GGA-PBEsol predicts that rhombohedral NaAlNBr in R3m (P = 3 GPa) has a (V − V_0)/V_0 of -12.18 %. GGA-PBE gives hexagonal In2ZrN2S2 in P-6m2 (P = 4 GPa) a (V − V_0)/V_0 of -3.383 %. r²SCAN gives Pb5C3Ge2 in P3m1 (at 4.5 GPa) a (V − V_0)/V_0 of -8.220 %. GGA-PBE predicts that trigonal In2PN in P3m1 (P = 2 GPa) has a (V − V_0)/V_0 of -2.437 %. PBE+D3(BJ) gives hexagonal NbW3S8 in P-6m2 (P = 1.5 GPa) a (V − V_0)/V_0 of -2.500 %. GGA-PBE gives TaNb2VN4 in R3m (at 4.5 GPa) a (V − V_0)/V_0 of -1.457 %. GGA-PBE gives hexagonal SrPbP in P-6m2 (P = 6 GPa) a (V − V_0)/V_0 of -12.45 %. r2SCAN+rVV10 gives trigonal Pb2Si4CGe5 in P3m1 (P = 3 GPa) a (V − V_0)/V_0 of -5.079 %. r²SCAN predicts that tetragonal GeSb2Te4 (GST124) in I-4m2 (P = 2 GPa) has a (V − V_0)/V_0 of -3.994 %. PBE+D3(BJ) gives trigonal Hf3SSe5 in P3m1 (P = 2 GPa) a (V − V_0)/V_0 of -4.779 %. r²SCAN gives rhombohedral TlBiSe2 (thallium bismuth selenide) in R-3m (P = 6 GPa) a (V − V_0)/V_0 of -10.88 %. r2SCAN+rVV10 gives rhombohedral Si2C3 in R3m (P = 6 GPa) a (V − V_0)/V_0 of -7.577 %. GGA-PBE gives ω-titanium (P = 3 GPa) a (V − V_0)/V_0 of -2.543 %. GGA-PBEsol gives Ti2InN in P63/mmc (at 3 GPa) a (V − V_0)/V_0 of -1.906 %. GGA-PBE gives trigonal PtSiCSn in P3m1 (P = 12 GPa) a (V − V_0)/V_0 of -8.570 %. rVV10 gives rhombohedral GaInNAs in R3m (P = 1 GPa) a (V − V_0)/V_0 of -1.956 %.